DFT results

Compound & Symmetry & System & Functional & Remark & Result \\
\hline
Sc4Pt2CuZn & - & (11-20) film, about 9 Å thick ({110} on the underlying cubic axes), with Fe for the outermost Cu & HSE12s & - & theoretical band gap 0.00 eV \\
Ta$_2$NiAl$_3$ & R$\bar{3}$m & - & r²SCAN & - & volume 14.6 Å³/atom \\
Rb$_2$TeBr$_4$I$_2$ & I4/m & - & BEEF-vdW & - & electron effective mass 0.61 m_e \\
GeSi$_5$C$_6$ & Cm & Al$_{\mathrm{Si}}$ (site 4 of 5), with 4% aluminum & GFN1-xTB (tight binding) & - & density of states within about 0.4 eV of the Fermi level 0.072 states/eV per atom \\
Rh$_4$Ni & Immm & - & PET-OMat-S (machine-learned potential) & - & shear modulus (Hill average) 122.4 GPa; Young's modulus (Hill average) 313.0 GPa; Poisson's ratio (Hill average) 0.278; longitudinal speed of sound in a polycrystal 5.863 km/s; transverse speed of sound in a polycrystal 3.249 km/s; elastic Debye temperature 452.9 K \\
MoBr$_2$Cl$_2$ & C2/m & - & r²SCAN+rVV10 & - & mean distance from Br to its nearest neighbour 2.571 Å; mean distance from Cl to its nearest neighbour 2.301 Å \\
MgY$_2$Zn$_4$ & C2/m & - & r²SCAN & - & formation energy -0.37 eV/atom \\
NaBa$_4$B$_3$N$_6$ & Im$\bar{3}$m & K$_{\mathrm{Ba}}$, 1-in-16 replacement & r²SCAN & - & lattice constant a 7.907 Å; mean distance from the doped site to its 6 nearest neighbours 2.956 Å; change in volume per atom -0.234 % \\
RbBS$_3$ & P2$_1$/c & (001) surface plane, slab thickness = 11.2 Å & WC & - & ionization potential 4.56 eV \\
PrAlH$_6$ & R$\bar{3}$m & (11$\bar{2}$0) surface plane, slab thickness = 15.7 Å & PBEsol & - & distance between the film's outermost nuclei 14.91 Å; shortest distance between two atoms 1.706 Å \\
BaBiBO$_4$ & C2/m & (110) surface plane, slab thickness = 9.5 Å & TM & - & electron affinity 2.63 eV \\
RuIr$_4$Co$_3$ & P4/mmm & - & PBEsol & - & elastic constant C13 223.8 GPa; elastic constant C33 487.9 GPa; elastic constant C44 244.3 GPa; largest spin moment on one atom 1.107 μB; Poisson's ratio (Hill average) 0.240; longitudinal speed of sound in a polycrystal 5.821 km/s \\
Sc$_3$Pd$_{12}$Sb & P4/mmm & V$_{\mathrm{Pd}}^{0}$ (site 1 of 5), 32-atom supercell, referenced to the pure elements & r²SCAN & - & formation energy 1.90 eV \\
Ag6InGa8 & R-3 & - & HSE06 & doubtful & density of states within about 0.4 eV of the Fermi level 0.236 states/eV per atom \\
Hf$_2$S$_3$Se & Pm & - & HSE06+D3 & - & lattice constant a 8.790 Å; lattice constant b 3.646 Å; lattice constant c 8.797 Å; density 6.271 g/cm³; mean distance to the nearest neighbour 2.546 Å; β of the conventional cell 91.75 ° \\
In$_4$Al$_4$S$_7$I & P1 & middle one of the dopant pairs & LDA & - & density of states within about 0.4 eV of the Fermi level 0.086 states/eV per atom \\
Ta$_4$GaSe$_4$S$_4$ & F$\bar{4}$3m & - & r²SCAN & - & density of states within about 0.4 eV of the Fermi level 0.529 states/eV per atom \\
LaNiRuGe$_2$ & I$\bar{4}$m2 & (100) surface plane, slab thickness = 6.1 Å & r²SCAN & - & work function 3.68 eV \\
BeCN$_2$ & - & slab model of the (100) surface, approximately 9 Å thick, indexed in the ordered unit cell, with Si on the outermost C sites & HSE06 & - & theoretical band gap 1.30 eV \\
wurtzite ZnS & P6$_3$mc & Zn-site vanadium, 1-in-24 replacement & r²SCAN+D3(BJ) & - & net spin moment of the cell 3 μB; largest spin moment on one atom 2.394 μB \\
ScAl$_2$Si$_2$ & P$\bar{3}$m1 & (0001) surface plane, slab thickness = 12.3 Å & MS2 & doubtful: it includes the strain energy of another functional's geometry & surface energy 0.95 J/m2 \\
Fe5Pt4Pd & P4/mmm & (110) surface, 5.7 Å film & r²SCAN & - & magnetic moment 1.85 μB/atom \\
Mg2HgZnTe4 & P3m1 & - & r²SCAN & - & lattice constant a 4.523 Å; lattice constant c 14.86 Å \\
monoclinic Ba$_2$TiO$_4$ & - & Cs$_{\mathrm{Ba}}$ (6-fold site), 1-in-8 replacement & PBEsol & - & substitution energy 4.46 eV \\
TiCrAlC & P$\bar{6}$m2 & (11$\bar{2}$0) surface plane, slab thickness = 4.4 Å & HSE06 & - & theoretical band gap 0.00 eV \\
HfTa3Si2 & Fmm2 & (110) surface, 8.8 Å film & AM05 & - & work function 3.64 eV \\
Ga$_2$TaSbO$_8$ & Cmmm & V$_{\mathrm{O}}^{0}$ (next to 2 Ga and 1 Ta), periodic cell with 24 atoms & r²SCAN & - & mean outward shift of the defect site's first shell of neighbours 0.304 Å; largest shift of a host atom 0.458 Å \\
WSTe & Pmma & nanosheet, number of layers: 3 & r²SCAN+D3(BJ) & - & cleavage energy 0.48 J/m2 \\
Ti$_4$Si$_3$Ge & P2/m & V$_{\mathrm{Si}}^{0}$ (site 3 of 3), 32-atom supercell, referenced to the pure elements & r²SCAN+D3(BJ)-ATM & - & formation energy 2.26 eV \\
Nb$_7$B$_6$S & P$\bar{1}$ & dopants far apart & CHGNet 0.3.0 (machine-learned potential) & - & interaction energy of the pair (negative for attraction) -0.135 eV \\
Ba$_3$NiRu$_2$Ir$_3$Sb$_4$As$_2$ & C2 & - & r²SCAN & - & mean distance from As to its 4 nearest neighbours 2.421 Å; mean distance from Sb to its 4 nearest neighbours 2.591 Å \\
ZrNbRuC & P-6m2 & - & r²SCAN & - & density of states within about 0.4 eV of the Fermi level 0.600 states/eV per atom \\